Calculated properties

crystal & symmetry & system & method & remark & result & experimental value \\
\hline
Ru2Ni3Si5 & Cmmm & - & HSE06 & - & volume 11.5 Å³ per atom & - \\
tetragonal Fe$_4$Co$_2$SnSi & P-4m2, tetragonal & Ge substituting for Sn, dopant: Ge, 25% & r2SCAN & - & lattice constant a 4.046 Å; lattice constant c 5.799 Å; mean distance from the doped site to its 14 nearest neighbours 2.644 Å; change in volume per atom -1.831 % & - \\
orthorhombic HfTa$_3$Si$_2$ & Fmm2, orthorhombic & - & HSE06 & - & density of states within about 0.4 eV of the Fermi level 0.439 states/eV per atom & - \\
trigonal SnP$_2$O$_6$F$_2$ & P-3, trigonal & sheet, number of layers: 1 & HSE06+D3 & - & theoretical band gap 6.82 eV & - \\
LaIrAl2 & R3m & - & PBEsol & without LO-TO splitting & highest zone-center phonon 364 cm⁻¹ & - \\
Sc6SnGeN & F-43m & - & WC & doubtful: it includes the strain energy of another functional's geometry & energy of mixing from Sc6Sn2N and Sc6Ge2N in the Fm-3m structure 9.313 meV/atom & - \\
orthorhombic LiLaRhSi$_2$ & F222, orthorhombic & - & MACE-MPA-0 (machine-learned potential) & - & bulk modulus 93 GPa & - \\
tetragonal Y$_5$Ir$_4$Ni & P4/mmm, tetragonal & - & SevenNet-0 (machine-learned potential) & - & formation energy -0.72 eV per atom & - \\
rhombohedral Ga$_4$N$_3$P & R3m, rhombohedral & (11-20) surface, film 6.7 angstroms in thickness & HSE06 & - & ionization energy 5.60 eV & - \\
orthorhombic CoPS & Pmn2$_1$, orthorhombic & (100) surface, film 13.4 angstroms in thickness & HSE06 & - & theoretical smallest direct gap 0.606 eV & - \\
Ca2Ir2In & P4/mbm & (100) surface, 13.7 Å film & WC & - & density of states within about 0.2 eV of the Fermi level 0.496 states/eV per atom & - \\
orthorhombic CuAgHgSiSe$_2$Te$_2$ & Aem2, orthorhombic & - & MACE-MPA-0+D3(BJ) (machine-learned potential) & - & shear modulus (Hill average) 13.37 GPa; Young's modulus (Hill average) 36.78 GPa; highest zone-centre vibration of the computed cell 359.2 cm⁻¹; Poisson's ratio (Hill average) 0.376; longitudinal speed of sound in a polycrystal 3.244 km/s; transverse speed of sound in a polycrystal 1.448 km/s & - \\
Zr3NbPd2 & P4/mmm & (101) surface, 12.7 Å film & r2SCAN+D3(BJ) & - & surface energy 2.44 J/m² & - \\
Ca2AuGa & Fm-3m & - & r2SCAN & - & lattice constant a 7.254 Å & - \\
Cr3Si-type Mo$_3$Sn & - & Bi substituting for Sn, on 1 of 8 sublattice sites & PBEsol & - & substitution energy 1.75 eV & - \\
Sr2Ag3InGa4 & P-4m2 & neutral In interstitial, 30-atom cell & r2SCAN & - & density of states within about 0.4 eV of the Fermi level 0.372 states/eV per atom & - \\
TaCuAl6 & P4/mmm & neutral Al vacancy (next to 8 Al, 2 Cu and 2 Ta), 32-atom cell & r2SCAN & - & mean outward shift of the defect site's first shell of neighbours -0.040 Å; largest shift of a host atom 0.219 Å & - \\
cubic Fe & Fm-3m, cubic & (111) surface, film 9.8 angstroms in thickness & PBEsol & doubtful & work function 5.34 eV & Fe (bcc, Im-3m): work function = 4.81 eV (single crystal, (111) face, photoemission) \\
orthorhombic TaW$_2$Mo & Imm2, orthorhombic & neutral Mo monovacancy, supercell of 36 atoms & r2SCAN+SOC & - & density of states within about 0.4 eV of the Fermi level 0.491 states/eV per atom & - \\
monoclinic Ba$_2$CN$_2$Br$_2$ & C2/m, monoclinic & (010) surface, film 6.9 angstroms in thickness & HSE06 & - & theoretical smallest direct gap 3.858 eV & - \\
C14 Laves phase Na$_2$Ba & P6$_3$/mmc, hexagonal & W substituting for Na (site 1 of 2), on 1 of 24 sublattice sites & optB88-vdW & doubtful: it includes the strain energy of another functional's geometry & substitution energy 5.31 eV & - \\
monoclinic NbTe$_2$Se & Pm, monoclinic & - & SevenNet-0 (machine-learned potential) & doubtful: it includes the strain energy of another functional's geometry & energy of mixing from NbTe3 and NbSe3 in the P21/m structure 1.191 meV/atom & - \\
rhombohedral GeSi$_3$C & R-3m, rhombohedral & neutral antisite Si on the C sublattice, pure-element reservoirs, 40-atom supercell & r2SCAN+SOC & - & formation energy -1.91 eV & - \\
CeMnNi4 & F-43m & Ba substituting for Ce, 1 in 4 & PBEsol & - & density of states within about 0.4 eV of the Fermi level 0.983 states/eV per atom; spin polarisation near the Fermi level -33.68 %; net spin moment of the cell 20.85 μB; largest spin moment on one atom 3.841 μB & - \\
tetragonal Ta$_5$WRu$_4$ & P4/mmm, tetragonal & - & PET-OMAD-S (machine-learned potential) & doubtful: the cell is unstable against strain in DFT & bulk modulus 252 GPa & - \\
D4-ordered AgSbTe$_2$ & - & (110) surface, film 15.0 angstroms in thickness & r2SCAN & - & mean distance to the nearest neighbour 2.922 Å; distance between the film's outermost nuclei 12.21 Å; shortest distance between two atoms 2.850 Å & - \\
monoclinic Ba$_3$Au$_2$Ge$_4$ & C2/m, monoclinic & neutral He interstitial, pure-element reservoirs, 27-atom supercell & r2SCAN & - & formation energy 0.76 eV & - \\
rhombohedral Nb$_2$W$_5$ & R-3m, rhombohedral & (0001) surface, film 12.9 angstroms in thickness & mBEEF & - & density of states within about 0.2 eV of the Fermi level 0.668 states/eV per atom & - \\
PtPd9Zn2 & P4/mmm & neutral Pt-on-Zn antisite, 48-atom cell & HSE06 & - & density of states within about 0.4 eV of the Fermi level 0.816 states/eV per atom & - \\
Ti3B3N & Cmcm & - & r2SCAN+D3(BJ)-ATM & - & density of states within about 0.4 eV of the Fermi level 0.307 states/eV per atom & - \\
In8PAs3Sb4 & Pmm2 & Mg substituting for In (site 8 of 8), 1 in 16 & r2SCAN & doubtful & substitution energy 0.08 eV & - \\
monoclinic InAlSe$_2$ & C2/c, monoclinic & (100) surface, film 12.0 angstroms in thickness & PBEsol & - & electron affinity 5.11 eV & - \\